Calculated properties

wurtzite gallium mononitride, Sn_Ga–Fe_Ga complex, charge +1, spin 5/2, about Cs symmetry, nucleus: Ga with 4 N at 1.92 to 1.97 Å, 3.23 Å from the atom with the most spin, mean of 2 alike by r2SCAN on HSE06 geometries (remark: the sign means little, as η is near 1) => C_Q(⁶⁹Ga) 9.49 MHz